| formula | space group | system | functional | remark | result |
|---|---|---|---|---|---|
| amorphous SiO2 surface with an OH density of 4.1 nm⁻² | - | inhibitor layer of pyridine (bound by pyridine → pyridine*), 1.45 nm² surface unit cell, packing density 0.7 molecules/nm² | transition-state theory on HSE06-D3(BJ)//r2SCAN+rVV10 | r2SCAN+rVV10 missed its lab check on layers' densities and losses; one patch of a glass that a learned potential made; the slab has a lower form; this layer may not form | log10 of the rate constant of molecular desorption in s⁻¹ (150 °C) 2.5; log10 of the rate constant of molecular desorption in s⁻¹ (250 °C) 5.3; log10 of the rate constant of molecular desorption in s⁻¹ (350 °C) 7.1; log10 of the rate constant of molecular desorption in s⁻¹ (450 °C) 8.4 |
| Cu self-diffusion along the Σ17 (410)[001] symmetric tilt grain boundary in fcc Cu | - | - | RPBE | the same calculation in r2SCAN missed its lab check | migration barrier of the Cu vacancy (along [001]) 0.32 eV; migration barrier of the Cu vacancy (along [1-40]) 0.57 eV; migration barrier of the Cu self-interstitial (along [001]) 0.13 eV |
| adsorbed CH3CHCH on Si-terminated CoSi2(111) | - | - | optB88-vdW//rev-vdW-DF2 | the same calculation in rev-vdW-DF2 missed its lab check | formation energy (against CH4(g) and H2(g)) 2.24 eV |
| gas-phase dissociative ionization e⁻ + Sn(iPr)(NMe2)3 → Sn(NMe2)3⁺ + iPr + 2 e⁻ | - | - | B2GP-PLYP-D3(BJ)//ωB97X-D3(BJ) | not checked against measurements | thermochemical threshold energy at 0 K 8.55 eV |
| Si dangling bond back-bonded to three C atoms near the interface of SiO2 on the polar faces of 4H-SiC (model 3) | - | 0.7 Å from the SiO2/4H-SiC(0001) Si-face interface (interface 1), on the 4H-SiC side | hybrid DFT (HSE06) | one site in one model; this method failed its lab check | vertical level above valence band of 4H-SiC (charge +1 to 0) 2.28 eV; relaxation energy after the vertical transition (charge +1 to 0) 0.74 eV; vertical level above valence band of 4H-SiC (charge 0 to +1) 0.58 eV; relaxation energy after the vertical transition (charge 0 to +1) 0.96 eV; mass-weighted displacement ΔQ between the charge states (+1/0) 1.9 amu^½ Å |
| isolated neutral B–Ar diatomic system | - | lowest-energy state found, with respect to the isolated atoms | scalar-relativistic ωB97M-V | not checked against measurements | interaction energy (2.2 Å apart) 0.518 eV; interaction energy (2.4 Å apart) 0.270 eV; interaction energy (2.6 Å apart) 0.127 eV; interaction energy (2.8 Å apart) 0.049 eV; interaction energy (3 Å apart) 0.010 eV |
| Ti at the Cu/TiN coincidence phase boundary with (111) planes facing each other and N-terminated TiN | - | areal solute density 1/0.66 nm⁻², commensurate 4:3 surface cells, θ = 30°, ε(TiN) = -2.4%, -2.4% | DFT-PBEsol | the same calculation in r2SCAN missed its lab check; an idealized interface, with no sites tried inside the TiN; the two sides sheared, so it depends on the coverage | Rice-Wang change in the work of separation per solute atom (negative if embrittling) (solute on the TiN fracture surface) -1.81 eV |
| MoNTa | P4/nmm, No. 129 | - | LAK | not checked against measurements; the lattice has imaginary phonons at 295 K in one or more functionals | Fermi surface area summed over both spins 22.8 Å⁻²; mean Fermi velocity 8.22 ×10⁵ m/s; density of states at the Fermi level 0.227 states/(eV atom) |